Simulation summary

When MoAs (I41md) is calculated with DFT (PBEsol), the elastic constant C13 is 151.2 GPa, the elastic constant C33 is 260.7 GPa and the elastic constant C44 is 82.51 GPa.
We ran DFT (PBEsol) on trigonal BaCa2S3 (P-3m1, No. 164) and found that its elastic constant C13 is 37.77 GPa, its elastic constant C33 is 95.56 GPa and its elastic constant C44 is 43.61 GPa.